| formula | case | theory | remark | result |
|---|---|---|---|---|
| bare Ir(111) | Ge atom (in Cl3Ge; bonded to 3 Cl, and to Ir of the surface) of reacted GeCl4 (split into Cl3Ge (on Ir) and Cl (on Ir)), coverage 0.98 per nm² | RPBE ΔSCF on r2SCAN+rVV10 geometries | not checked against measurements; a 3p hole stands in for the 3d one; other products may be lower | Ge 3d5/2 binding energy shift relative to Ge bonded to 4 Cl in gas-phase GeCl<sub>4</sub>, with the work function of the adsorbate-free surface added -3.38 eV |
| (0001)-oriented β-Si<sub>3</sub>N<sub>4</sub> with surface concentrations of 6.0 × 10¹⁴ NH<sub>2</sub>/cm² and 6.0 × 10¹⁴ NH/cm² | Ge atom (bonded to 4 Cl, and to N of the surface) of intact adsorbed GeCl4, adsorbate coverage of 0.67 per nm² | r2SCAN ΔSCF on r2SCAN+rVV10 geometries | not checked against measurements; a 3p hole stands in for the 3d one; a bond of the surface opens | shift in Ge 3d5/2 core ionisation energy relative to germanium attached to 4 Cl in GeCl<sub>4</sub> gas -4.01 eV; Ge 3d5/2 BE shift, initial-state part (reference: Ge bonded to 4 Cl in gas-phase GeCl<sub>4</sub>) -2.80 eV; core-hole screening part of the Ge 3d5/2 CLS relative to Ge coordinated to 4 Cl in an isolated GeCl<sub>4</sub> molecule -1.21 eV |
| bare NiSi(010), in the setting Pnma, whose b is the shortest axis | Ge atom (in GeH3; bonded to 3 H, and to Si and 2 Ni of the surface) of reacted GeH4 (split into GeH3 (on Ni and Si) and H (on Si)), coverage 0.89 per nm² | r2SCAN ΔSCF on r2SCAN+rVV10 geometries | not checked against measurements; the thin slab distorts; the surface is metastable, as it has a lower form; a 3p hole stands in for the 3d one; other products may be lower | Ge 3d5/2 binding energy shift relative to Ge bonded to 4 H in gas-phase GeH<sub>4</sub>, with the work function of the adsorbate-free surface added -2.35 eV; initial-state component of the Ge 3d5/2 XPS chemical shift with respect to Ge coordinated by 4 H in gaseous GeH<sub>4</sub>, after addition of the adsorbate-free substrate's work function 1.18 eV; screening contribution to the Ge 3d5/2 binding energy shift with respect to Ge bound to 4 H in gaseous GeH<sub>4</sub>, with the work function of the adsorbate-free surface added -3.53 eV |
| hydroxylated α-Al2O3(0001), with 15.3 bridging OH per nm² | Ge atom (bonded to 4 F, and to O of the surface) of intact adsorbed GeF4, coverage 0.73 per nm² | PBEsol ΔSCF on r2SCAN+rVV10 geometries | not checked against measurements; a 3p hole stands in for the 3d one; less sure, as electrons probably drifted into a level that the hole pulls down | shift in Ge 3d5/2 core ionisation energy relative to germanium attached to 4 F in GeF<sub>4</sub> gas -3.78 eV |
| bare NiAl (110) substrate | Ge atom (in Cl3Ge; bonded to 3 Cl, and to Ni of the surface) of reacted GeCl4 (split into Cl3Ge (on Al and Ni) and Cl (on Al and Ni)), adsorbate coverage of 1.08 per nm² | PBEsol ΔSCF on r2SCAN+rVV10 geometries | not checked against measurements; a 3p hole stands in for the 3d one; other products may be lower | Ge 3d5/2 binding energy shift relative to Ge bonded to 4 Cl in gas-phase GeCl<sub>4</sub>, with the work function of the adsorbate-free surface added -3.96 eV |